{"formula": "Al3In3P2N3Sb", "sg": "Pmm2", "xc": "PET-OMAD-S (machine-learned potential)", "average volume per atom [Å^3/atom]": 18}